Computed values

- hexagonal CaAu3Al2 [P6/mmm]: PET-OMAD-S (machine-learned potential) highest phonon frequency at q = 0 for the cell used in the calculation 347.1 cm-1